DFT results

According to HSE06 hybrid DFT, the Mg_Al–Mg_Al center in rhombohedral lanthanum aluminate [R-3c] (remark: the host may rearrange around Mg_Al–Mg_Al(+2); a level of Mg_Al–Mg_Al may be missing) has a binding energy (positive if they attract) (Fermi level at the valence band's top) of 0.24 eV.